Calculated properties

crystal, space group, system, theory, remark, result
Al4C5Zr2, "R-3m, no. 166", -, DFT (PBEsol), -, density of states within about 0.4 eV of the Fermi level 0.173 states/eV per atom
AgAl5Co2NiRh, "Amm2, no. 38", -, DFT-LDA, -, density of states within about 0.4 eV of the Fermi level 0.421 states/eV per atom
FeIr6Pt, "P4/mmm, no. 123", "iridium-site ruthenium (next to 2 Fe, 8 Ir and 2 Pt), substituted fraction x = 1/24", DFT (r2SCAN), doubtful, density of states within about 0.4 eV of the Fermi level 1.021 states/eV per atom; spin polarisation near the Fermi level 14.11 %; net spin moment of the cell 11.53 μB; largest spin moment on one atom 3.215 μB
CuHf5Sb3, "P6_3/mcm, no. 193", "neutral hafnium vacancy (7-fold site), simulation box of 36 atoms", r²SCAN+D3(BJ)-ATM, -, density of states within about 0.4 eV of the Fermi level 0.537 states/eV per atom
Ag2Cu3Pd6, "R-3m, no. 166", "palladium-site platinum (next to 6 Cu and 6 Pd), x_Pt = 5.56%", r²SCAN+D3(BJ)-ATM, -, density of states within about 0.4 eV of the Fermi level 0.684 states/eV per atom
GaGeLaZn2, "P4/nmm, no. 129", -, optB86b-vdW, -, density of states within about 0.4 eV of the Fermi level 0.263 states/eV per atom
Mo3Pt2W3, "P-4m2, no. 115", "neutral platinum vacancy (next to 4 Mo and 8 W), simulation box of 32 atoms", DFT (PBEsol), -, density of states within about 0.4 eV of the Fermi level 0.858 states/eV per atom
O8Ti4V, "C2/m, no. 12", -, DFT (r2SCAN), -, density of states within about 0.4 eV of the Fermi level 0.383 states/eV per atom; spin polarisation near the Fermi level 17.03 %; largest spin moment on one atom 1.548 μB
Au2Ge2La, "Fmmm, no. 69", -, DFT (r2SCAN), -, density of states within about 0.4 eV of the Fermi level 0.277 states/eV per atom
Al2YZn2, "I4/mmm, no. 139", -, hybrid DFT (HSE06), -, density of states within about 0.4 eV of the Fermi level 0.228 states/eV per atom
Si3Y, "I4/mmm, no. 139", "yttrium-site calcium (17-fold site), substituted fraction x = 1/8", DFT (r2SCAN), -, density of states within about 0.4 eV of the Fermi level 0.316 states/eV per atom
In3Rh2Sc3, "P-62m, no. 189", -, r²SCAN+SOC, -, density of states within about 0.4 eV of the Fermi level 0.583 states/eV per atom